DFT results

Within optB88-vdW//rev-vdW-DF2, Mo(NH)I3* → Mo(HI)NI2* on the Mo/N-terminated β-Mo2N(001) surface (remark: this method puts whole depositions too far uphill; the program warned about an electronic state) is found to have a reaction energy with each species adsorbed separately of 1.94 eV.